Computed values

LaSr3 (space group Pm-3m) was studied in r²SCAN (remark: doubtful: it includes the strain energy of another functional's geometry), where its mixing energy relative to Sr and La in the Fm-3m structure equals 183.4 meV per atom.